1. Ta3W2 (I4/mmm): DFT (PBEsol) elastic constant C33 353.0 GPa, elastic constant C44 61.32 GPa, Poisson's ratio (Hill average) 0.373, longitudinal speed of sound in a polycrystal 4.327 km/s, transverse speed of sound in a polycrystal 1.949 km/s, elastic Debye temperature 255.8 K; vs observed: Ta0.60W0.40 (alloy, A2 (bcc), Im-3m): Debye temperature 291 K (calorimetric, low-temperature limit)
2. ordered CdSnAs$_{0.5}$Sb$_{1.5}$ (C2): PET-MAD-S 1.6 (machine-learned potential) (remark: without LO-TO splitting) top optical phonon 206 cm-1
3. CB$_4$Cl$_6$O (R3m), shear strain of +4.5% between the [0001] and [11$\bar{2}$0] directions: rMS-RPBEl (remark: doubtful) hole mass (harmonic mean over directions) 4.730 m_e
4. LuAlO3 (R3m): rSCAN onset of strong absorption (10 per μm) 5.896 eV, reflectance at 589 nm 12.00 %, refractive index at 589 nm 2.060, extinction coefficient at 589 nm 0.000, refractive index at 193 nm 2.979, extinction coefficient at 193 nm 0.695; vs observed: LuAlO3 (Pnma): refractive index 1.94 (298 K, Ce-activated)
5. Rb2MgCl2Br2 (I4/mmm): DFT-LDA bulk modulus 27 GPa
6. YAu2Zn5 (Immm), +1.5% biaxial strain in the (001) plane: DFT (PBEsol) volume 17 Å³/atom
7. MgSe (magnesium selenide) (R$\bar{3}$m): HSE06+D3 calculated smallest direct gap 3.499 eV, hole mass (harmonic mean over directions) 0.890 m_e; vs observed: MgSe (zinc blende, F-43m): band gap 4.05 eV (300 K)
8. CSe$_2$ (carbon diselenide) (Cmce): optB88-vdW (remark: doubtful: it relaxed to a cell whose proportions differ from the given one's by over 8%) volume 28 Å³/atom
9. ZrPt$_2$S$_6$ (C2/m): HSE06+D3 shortest distance from S to its first shell of neighbours 2.345 Å, longest distance from S to its first shell of neighbours 2.563 Å
10. Sc$_3$PtNi$_2$ (P4/mmm): OFR2 density of states within about 0.2 eV of the Fermi level 0.602 states/eV per atom
11. HfSiC2 (P3m1): DFT (PBEsol) (remark: doubtful) mean electron mass 0.73 m_e
12. Sr3TiFe2O9 (P4/mmm), -1.6% uniaxial strain along [110]: PET-OMat-S (machine-learned potential) volume 12 Å³/atom
13. CaMgNiGa$_2$ (P4/mmm): r2SCAN meta-GGA (remark: doubtful: it includes the strain energy of another functional's geometry) energy of formation -0.3 eV/atom
14. Al$_2$GeSe (I$\bar{4}$2d): DFT-LDA hole mass (harmonic mean over directions) 0.520 m_e
15. Ag$_6$Au$_2$In (Immm): DFT (PBEsol) volume 17 Å³/atom
16. SrZrSb$_2$ (R$\bar{3}$m): r2SCAN meta-GGA density of states within about 0.2 eV of the Fermi level 0.191 states/eV per atom, mean Fermi velocity 5.611 10⁵ m/s
17. YLu$_2$Au$_3$ (P4/mmm): r2SCAN meta-GGA volume 22 Å³/atom
18. CoNi$_2$Ge (P4/mmm): WC density of states within about 0.2 eV of the Fermi level 0.894 states/eV per atom, mean Fermi velocity 1.643 10⁵ m/s, spin polarisation near the Fermi level -41.35 %, largest spin moment on one atom 0.611 μB
19. Cd2Zn5S5Se2 (R3m): AM05 (remark: doubtful: it includes the strain energy of another functional's geometry) energy of formation -0.6 eV/atom
20. GdCoSn$_2$ (Cmmm): DFT (PBEsol) density of states within about 0.2 eV of the Fermi level 0.633 states/eV per atom, spin polarisation near the Fermi level -15.15 %, largest spin moment on one atom 6.769 μB
21. YGe$_3$ (Cmcm): HSE06 hybrid DFT volume 21 Å³/atom
22. calcium chromium cobalt carbide CaCrCoC2 (I-4m2), ferromagnetic alignment: TM (remark: doubtful) net moment 0.2 μB/atom
23. MnCo$_2$Ga$_3$ (P4/mmm): r2SCAN meta-GGA volume 12 Å³/atom
24. TiMnFe2Ir2Al2 (P-4m2), P-4m2 order with 67% unlike pairs: PBEsol+DMFT largest lasting moment of a d shell in the paramagnet 3.210 μB, largest instantaneous moment of a d shell 3.446 μB